DFT results

| Formula | Symmetry | Theory | Formation energy [eV per atom] |
|---|---|---|---|
| Cs2Mg25Te26 | P-4m2 | r2SCAN+rVV10 | -1.0 |